{"compound": "monoclinic HfO2", "space_group": "P21/c", "system": "Nb on Hf's site next to a vacancy of O, charge -1, spin 1, on the O site with 4 Hf at a mean 2.20 Å, about C1 symmetry, nucleus: Hf with 7 O at 2.04 to 2.28 Å, 3.32 Å from the atom with the most spin", "method": "PBEsol on HSE06 geometries", "Voronoi atomic spin population ρ [electrons]": 0.010}